Computed values

Calculations on BaSnN2 (P4/nmm) with HSE06 yield a theoretical minimum direct band gap of 1.13 eV, a theoretical band gap with SOC of 1.01 eV, a crystallographic density Dx of 6.67 g cm⁻³ and an E_compound − E_competing phases of 240 meV/atom.
With r2SCAN+rVV10, we obtain for Mg8Hg7RhTe16 (R3m) a volume of 33.5 Å^3/atom.
With r²SCAN, we obtain for CaGeSiO5 (P212121) a heat of formation of -2.68 eV atom⁻¹.
Calculations on Be2PoTe (P-4m2) with r²SCAN yield a r2SCAN-calculated ε_inf of 7.58.
Calculations on RbAuTi2Nb2O10 (P21/m) with r²SCAN yield a crystallographic density Dx of 4.82 g cm⁻³, an E_compound − E_competing phases of 46 meV/atom and a cohesive energy of 6.14 eV atom⁻¹.
Calculations on Nb8SrO14 (Pbam) with DD-r2SCANH with spin-orbit coupling yield an offset of the lowest direct gap above the band gap computed with DD-r²SCANH of 0.01 eV.
With r2SCAN+rVV10, we obtain for Ga4Li11C24 (P-3m1) a density of states at the Fermi level of 0.16 per eV per atom.
With PBEsol, we obtain for LiRh6In5 (C2/m) a modulus of rigidity (G) of 75 GPa and a modulus of elasticity in tension of 194 GPa.
With r2SCAN+rVV10, we obtain for ZrMg3Ca6Li2S12 (C2) a net magnetic moment μ of 0.00 μB per atom.
With r²SCAN, we obtain for a (110)-oriented Pd4Mg surface (P213) a workfunction of 4.60 eV.
Calculations on Ti8C7 (Fm-3m) with r²SCAN yield a crystallographic density Dx of 4.80 g cm⁻³, a cohesive energy of 7.01 eV atom⁻¹ and a density of states at the Fermi level of 0.113 per eV per atom.
Calculations on the (100) surface of CuSbTe (Pnma) with r²SCAN yield an E_vac − E_VBM of 4.27 eV.